According to SG4, tetragonal Al3Zn4CuLa2 in P-4m2 has a density of states within about 0.4 eV of the Fermi level of 0.495 states/eV per atom.
According to DFT (LDA), chlorine-site selenium (site 2 of 4) in rhombohedral AgCl in R3m (1 out of 16) (remark: doubtful: it includes the strain energy of another functional's geometry) has a substitution energy of 1.28 eV.
At the optPBE-vdW level, tetragonal PtCo2Fe13 in P4/mmm shows a density of states within about 0.4 eV of the Fermi level of 0.753 states/eV per atom, a spin polarisation near the Fermi level of -14.18 % and a largest spin moment on one atom of 2.605 μB.
At the DFT (LDA) level, a film, in (100) orientation, of InAg3Ba (~8 Å thick, outermost Ag replaced by Au) shows a work function of 3.88 eV.